Simulation summary

cubic boron nitride, substitutional manganese on the boron site (MnB), charge -1, spin 5/2, about Td symmetry, nucleus: N with 4 B at 1.56 to 1.59 Å, 3.0 Å from the atom with the most spin, mean of 12 alike / r2SCAN on HSE06 geometries / ¹⁴N nuclear quadrupole coupling constant -0.20 MHz / Voronoi spin population of the atom 0.008 electrons